Computed values

crystal	system	method	remark	result
amorphous HfO2 with 6.7 OH per nm²	reaction [C5H7O2]* + Hf(OtBu)4 → OtBu* + [C5H7O2]Hf(OtBu)3* (Hf(OtBu)4 = tetrakis(tert-butoxo)hafnium) at a full inhibitor layer of acetylacetone (enol) (bound by Hacac + OH* → C5H7O2* + H2O; 3.3 per nm²), 1.19 nm² cell, gas at 10 Pa	transition-state theory on optB88-vdW//r²SCAN+rVV10	not checked against measurements; a higher saddle may lie on the way; a product has no bond to the surface, and might desorb; an unconfirmed saddle; one patch of a glass that a learned potential made; with estimated vibrations	log10 of the back-reaction rate constant in s⁻¹ at 250 °C -19.0
the reaction Ru(dmbd)(CO)* → Ru(dmbd)* + CO* on Ru(10-15)	dmbd: 2,3-dimethylbutadiene	RPBE//rev-vdW-DF2	-	Ea from the adsorbed reactant 0.16 eV
bare Cu(111)	reaction Hf(MeCp)2Me(OMe) → Hf(MeCp)2(OMe)* + Me* (Hf(MeCp)2Me(OMe) = methoxo(methyl)bis(methylcyclopentadienyl)hafnium) at a full inhibitor layer of aniline (bound by aniline → C6H6N* + ½ H2; 5.4 per nm²), less one molecule per cell,, 1.48 nm² cell, gas at 10 Pa	transition-state theory on rev-vdW-DF2//r²SCAN+rVV10	not checked against measurements; a lower path may exist; a surface atom is drawn up, over an unknown barrier; from a constrained structure, not a true saddle; with estimated vibrations	log k (base 10, k in s⁻¹) for the surface reaction from the adsorbed state at 250 °C -11.2
anatase TiO2 with 4 Y for Ti and 2 O vacancies in 8 formula units	lowest arrangement found, stress-free, space group C2/c, the ideal anatase cell's axes a ≤ b	PBEsol	the same calculation in r2SCAN+rVV10 missed its lab check; the anatase cell is probably only metastable; the anatase cell is partly reconstructed	soft-mode frequency (E ∥ a) 319 cm^-1; frequency of the soft mode polarized along b 112 cm^-1; soft-mode frequency (E ∥ c) 112 cm^-1; fractional soft-mode contribution to ε_ion along a 0.28; proportion of the ionic dielectric response along b arising from the soft phonon 0.28; soft-mode fraction of the ionic dielectric tensor component ε_ion,cc 0.28
amorphous Ta2O5 with 4.7 OH per nm², carrying the product of O-H* + Ru(dmbd)(CO)3 → O-Ru(CO)3(dmbd·H)*	H2 adsorbed, cell footprint 1.27 nm²	r²SCAN+rVV10	not checked against measurements; one patch of a glass that a learned potential made; the precursor's own reaction is doubtful; the slab has a lower form	molecular adsorption energy (negative if bound) -0.11 eV
the reaction Mo(acac)* → Mo* + acac* on Mo(110)	acac: acetylacetonate	harmonic transition-state theory on rev-vdW-DF2	this method missed its lab check on barriers; the barrier may be far too high, as the path may not begin at the reactant's lowest pose	lg(k_fwd/s⁻¹) at 200 °C 6.4; lg(k_fwd/s⁻¹) at 300 °C 7.5; lg(k_fwd/s⁻¹) at 400 °C 8.2; log10 of the site-normalized backward rate constant in s⁻¹ at unit coverages, 300 °C 5.9
[WO2(H3SiO4)2(H2O)2] dissolved in water	distorted octahedral, singlet, ligand bound by 2 O, protonated at O ×6; ligand, in any protonation state: silicate	B3LYP-D4/C-PCM with no outer waters	-	O–H distance for the bond involving the most positive hydrogen atom 0.969 Å; vibrational ZPE 396.7 kJ mol⁻¹; co-ordination number of the tungsten centre 6
amorphous ternary oxide containing indium and gallium in a mole ratio of 1 to 1	O atom (neighbours Ga at 1.83 Å (which has 4 O), Ga at 1.83 Å (4 O), In at 2.27 Å (6 O)), defect-free, melt-quenched sample 3, broadened by 1 eV, energy scale aligned to the experimental peak of ZnO	r²SCAN with half a core hole	such values missed their lab check; a learned potential made the glass	O K-edge XANES onset energy at σ = 0.25 Mb 532.26 eV; centroid energy of the O K-edge absorption spectrum between 528 and 548 eV 539.03 eV; position of the 1st of 4 absorption peaks at the O K edge 535.3 eV; O K-edge absorption peak energy (2nd of 4 peaks) 537.0 eV; O K-edge XANES peak position (peak 3 of 4) 540.0 eV; O K-edge XAS peak position (4th of 4 peaks) 544.7 eV
gaseous Pd(PF3)	name: (trifluorophosphine)palladium	ωB97M-V without VV10//ωB97X-D3(BJ)	not checked against measurements	orientationally averaged static electronic polarizability 7.79 Å^3
gaseous isopropoxodimethylgallium (GaMe2(OiPr))	C atom (bonded to 3 H and C; one of 2 alike), isolated gas-phase molecule	PBEsol ΔSCF on r²SCAN+rVV10 geometries	its lab check passed, but lacked some of these elements	C 1s binding energy (referenced to the vacuum level, calibrated to one measured line) 290.15 eV; XPS chemical shift of C 1s vs. C bonded to 4 H in CH4(g) -0.69 eV
amorphous In-Ga-Zn-O (In:Ga:Zn = 2:1:2)	O atom (bonded to 2 In and 1 Ga; 1.52 Å from the defect) at interstitial H (charge +1; as a hydroxyl; nearest metals Ga at 2.3 Å, Ga at 2.3 Å, Zn at 2.7 Å, In at 2.8 Å and Zn at 3.0 Å)	HSE06 on r²SCAN geometries	such values missed their lab check; a learned potential made the glass	¹⁷O quadrupole coupling constant (C_Q) 4.02 MHz
hydroxylated α-cristobalite SiO2(101) (single silanols, 4.9 OH/nm²)	band of the bend of CH bonded to two C and Hf (mixed with the C-C stretch of CH bonded to two C and Hf; the 3rd highest in wavenumber of 6 such; 2 modes per cell) at the reacting site after the step O-Hf(C5H5)(NMe2)2* → O-HfH(C5H5)(NMe2)* + MeN=CH2 (earlier: HfCp(NMe2)3 binds at O-H and loses NMe2 as HNMe2), cell covering 1.6 square nanometres	rev-vdW-DF2	such values missed their lab check in r2SCAN+rVV10; the product may have lower forms	mean harmonic wavenumber weighted by IR intensity 1047 cm^-1